DFT results

At the DFT (r2SCAN) level, a dilute As solute in Ir2B (space group P63/mmc) shows a solution energy of As on the Ir site of 2.03 eV, a solution energy of As on the Ir site at saturation of 2.87 eV and a misfit volume of substitutional arsenic on the iridium sublattice of 3.3 Å³.